* cubic carbon [Fd-3m], oxygen substitutional, N_defect = 1e20 cm^-3, charge state -2, free-carrier scattering omitted: HSE06 (partly with r2SCAN force constants) + T-matrix and Boltzmann transport (remark: the same calculation in r2SCAN missed its lab check on dopants that give free carriers; from a small supercell, whose images affect the defect strongly) reduction of the lattice thermal conductivity at 300 K 72 %, added thermal resistivity at 300 K 0.97 m K/kW
* corundum-type gallium oxide, nitrogen atom occupying an oxygen lattice site, charge state -1, free-carrier scattering neglected, defect concentration 1 × 10²⁰ cm⁻³, directionally averaged: PBEsol (partly with r2SCAN force constants) + T-matrix and Boltzmann transport (remark: the same calculation in r2SCAN missed its lab check on dopants that give free carriers; the defect's scattering is probably a little low) reduction of the lattice thermal conductivity at 300 K 2.1 %, added thermal resistivity at 300 K 1.4 m K/kW
* ZB gallium arsenide, hydrogen atom occupying an arsenic lattice site, charge state -2, off-site H (interstitial–vacancy-like), free-carrier scattering neglected, defect concentration 1×10²⁰ cm⁻³: PBEsol (partly with r2SCAN force constants) + T-matrix and Boltzmann transport (remark: the same calculation in r2SCAN missed its lab check on dopants that give free carriers; the defect's scattering is probably a little low; may not be converged in the phonon mesh; from a small supercell, whose images affect the defect strongly; rough, as an atom is too loosely held to be harmonic; rough, as it relaxed to another structure than r2SCAN's; that move may be an artifact of one k-point; rough, as its distortion may be an artifact of one k-point) reduction of the lattice thermal conductivity at 300 K 73 %, added thermal resistivity at 300 K 74 m K/kW
* sapphire (alumina), gallium atom occupying an aluminum lattice site, uncharged defects at 1E20/cm3, mean over crystal directions: r2SCAN + T-matrix and Boltzmann transport (remark: this method missed its lab check) reduction of the lattice thermal conductivity at 300 K 14 %, added thermal resistivity at 300 K 4.3 m K/kW
* 4H-silicon carbide, lanthanum atom occupying a carbon lattice site, 4H, C(h) site, q = -1, La off-center, no phonon–carrier scattering, defect density 1e20 cm⁻³, orientational average: PBEsol (partly with r2SCAN force constants) + T-matrix and Boltzmann transport (remark: the same calculation in r2SCAN missed its lab check on dopants that give free carriers; the defect's scattering is probably a little low; from a small supercell, whose images affect the defect strongly) reduction of the lattice thermal conductivity at 300 K 76 %, added thermal resistivity at 300 K 7.3 m K/kW
* wurtzite gallium nitride, potassium atom occupying a gallium lattice site, charge state -2, free-carrier scattering neglected, defect concentration 1 × 10²⁰ cm⁻³, directionally averaged: r2SCAN + T-matrix and Boltzmann transport (remark: this method missed its lab check on dopants that give free carriers; the defect's scattering is probably a little low) reduction of the lattice thermal conductivity at 300 K 61 %, added thermal resistivity at 300 K 6.4 m K/kW
* rhombohedral indium gallium zinc oxide [R3m], phosphorus atom occupying an oxygen lattice site, ordered model, off-center P at the O site with 3 Ga and 1 Zn neighbors, q = +1, defect density 1e20 cm⁻³, without phonon-carrier scattering, isotropic average: HSE06 (partly with r2SCAN force constants) + T-matrix and Boltzmann transport (remark: the same calculation in r2SCAN missed its lab check on dopants that give free carriers; the defect's scattering is probably a little low; the real, disordered material conducts heat much less well; probably a little high, from the phonon mesh) reduction of the lattice thermal conductivity at 300 K 27 %, added thermal resistivity at 300 K 15 m K/kW